{"formula": "FeIr3", "sg": "Pm-3m", "case": "(111) surface", "xc": "r2SCAN", "energy of oxygen adsorption with the regularized-restored SCAN (r²SCAN) functional [eV]": 0.15, "energy of nitrogen adsorption with the regularized-restored SCAN (r²SCAN) functional [eV]": -1.05, "r²SCAN adsorption energy difference ΔE_N* − ΔE_O* [eV]": -1.194}